Crystal	Space group	Case	Theory	Remark	Enthalpy relative to the Pm-3m structure [meV/atom]
SrZrO3 (strontium zirconium trioxide)	P4mm, No. 99	at p = 5 GPa	WC	doubtful: it includes the strain energy of another functional's geometry	-4.31